Simulation summary

Crystal; Space group; Theory; Shear modulus [GPa]; Young's modulus [GPa]
monoclinic gadolinium orthotantalate; P2/c; r2SCAN+rVV10; 77; 199
monoclinic hafnium titanium nitride (Hf2Ti2N3); C2/m; r2SCAN+rVV10; 141; 353